SrBiSe₃ [C2/m] / r²SCAN+rVV10 / K/μ 2.75 / longitudinal elastic wave velocity (v_l) 3.01 km/s / S-wave velocity V_S 1.49 km/s / average speed of sound 1.67 km/s / θ_D 157 K / minimum lattice thermal conductivity 0.33 W/m·K
Na₂UHfN₄ [P2/m] / r2SCAN meta-GGA / mean atoms-in-molecules (AIM) charge on Na 0.85 e / mean atoms-in-molecules (AIM) charge on U 2.48 e / mean atoms-in-molecules (AIM) charge on Hf 2.40 e / mean atoms-in-molecules (AIM) charge on N -1.64 e
LiVN₂ [I4̄2d] / r2SCAN meta-GGA / shortest V–N bond length 1.80 Å / shortest Li–N bond length 2.11 Å
Fr₂RaNb₂O₇ [C2/m] / r2SCAN meta-GGA / average Bader volume of Fr 36.4 Å^3 / average Bader volume of Ra 23.5 Å^3 / average Bader volume of Nb 9.4 Å^3 / average Bader volume of O 14.0 Å^3
Ru₂ZnSi [Cmcm] / r2SCAN meta-GGA / average Bader volume of Ru 16.4 Å^3 / average Bader volume of Zn 11.2 Å^3 / average Bader volume of Si 9.4 Å^3
MgNi₂Ga [Fm3̄m] / r2SCAN meta-GGA / imaginary part of the dielectric constant due to interband transitions at 0.5 eV 10 / imaginary part of the dielectric constant due to interband transitions at 0.75 eV 6.7 / imaginary part of the dielectric constant due to interband transitions at 1 eV 8.7 / imaginary part of the dielectric constant due to interband transitions at 1.25 eV 9.8 / imaginary part of the dielectric constant due to interband transitions at 1.5 eV 11 / imaginary part of the dielectric constant due to interband transitions at 2 eV 10
BaGaSn [P3m1] / r2SCAN meta-GGA / volume 32.0 A^3/atom
silicon monotelluride [Cm] / HSE06 hybrid DFT / theoretical minimum direct energy gap 1.27 eV / theoretical band-gap energy (incl. SOC) 0.93 eV / theoretical SOC-corrected minimum direct gap 1.19 eV [experiment: SiTe (amorphous): optical gap 1.24 eV (mobility edge to mobility edge transition, pump-probe reflectivity)]
Hf₂Ni₄AlSi₃ [P4̄m2] / r2SCAN meta-GGA / theoretical band-gap energy (incl. SOC) 0.00 eV
Zr₆CoNi [I4/mmm] / r2SCAN meta-GGA / net magnetization 0.06 μB per atom
Ni₅InAs [P4/mmm] / r2SCAN meta-GGA / occupation n_4s per As atom 1.6 / occupied As 4s band center relative to the Fermi level -12.83 eV / occupation n_4p per As atom 3.9 / occupied As 4p band center relative to the Fermi level -5.25 eV
Li2Pb3Cl8 [C2/m] / r²SCAN+rVV10 / E(VB) − E(VB−1) 0.09 eV
V2WFe [Pmma] / r2SCAN meta-GGA / V 3d contribution to N(E_F) in states per eV per V atom 0.75 / W 5d contribution to N(E_F) in states per eV per W atom 0.34 / Fe 3d contribution to N(E_F) in states per eV per Fe atom 0.49
Cr23C6-type Hf₃Ni₂₀B₆ / r2SCAN meta-GGA / elastic constant C11 374 GPa / elastic constant C12 178 GPa / elastic constant C44 93.9 GPa
C₁₆H₁₉NO₂ [P2₁] / HSE06 hybrid DFT / theoretical minimum direct energy gap 4.92 eV / theoretical band-gap energy (incl. SOC) 4.92 eV
Ba₂Eu₂BiSbO [I4mm] / r²SCAN+rVV10 / electric field gradient V_zz at Eu -18.7 ×10²¹ V/m² / (V_xx − V_yy)/V_zz at the Eu site 0.08 / Eu NQCC (absolute value) 409 MHz / highest NQR transition frequency for Eu 123 MHz / electric field gradient V_zz at Bi -0.48 ×10²¹ V/m² / (V_xx − V_yy)/V_zz at the Bi site 0.00
SrMgZn₂ [Pnma] / r2SCAN meta-GGA / shortest Zn–Zn distance 2.55 Å / shortest Mg–Zn bond length 2.81 Å / shortest Sr–Zn bond length 3.28 Å
Sc₈Ga₂Bi [C2/m] / r2SCAN meta-GGA / elastic constant C44 47.1 GPa / elastic constant C55 21.8 GPa / elastic constant C66 54.6 GPa / elastic constant C15 -1.6 GPa / elastic constant C25 11.1 GPa / elastic constant C35 -16.2 GPa
lanthanum chloromolybdate [C2/m] / r2SCAN meta-GGA / volume 19.6 A^3/atom
C9H3Cl3O3 [P212121] / r²SCAN+rVV10 / occupation n_3p per Cl atom 5.1 / band center ε_3p − E_VBM of occupied Cl states -1.74 eV
Sr9Sb3N2 [P-3m1] / r²SCAN+rVV10 / Drude plasma frequency 2.11 eV / √⟨v_F²⟩ 5.19 ×10⁵ m/s / λ × ρ_0 59.0 ×10⁻¹⁶ Ω m² / minimum plasma frequency 1.97 eV / plasma frequency along the direction where it is highest 2.17 eV / ρλ along the most favorable axis 55.6 ×10⁻¹⁶ Ω m²
Sr₈In₂Sn [C2/m] / r2SCAN meta-GGA / elastic constant C11 33.0 GPa / elastic constant C12 12.0 GPa / elastic constant C13 10.3 GPa / elastic constant C22 44.5 GPa / elastic constant C23 14.5 GPa / elastic constant C33 37.3 GPa
Rb₂HgZn₂Br₆ [P1̄] / r²SCAN+rVV10 / occupation n_4p per Rb atom 6.0 / band center ε_4p − E_VBM of occupied Rb states -9.85 eV / occupation n_5d per Hg atom 10 / band center ε_5d − E_VBM of occupied Hg states -4.29 eV / occupation n_3d per Zn atom 10 / band center ε_3d − E_VBM of occupied Zn states -6.11 eV
YPd₂Si [Pnma] / r2SCAN meta-GGA / imaginary part of the dielectric constant due to interband transitions at 3 eV 11 / imaginary part of the dielectric constant due to interband transitions at 5 eV 7.3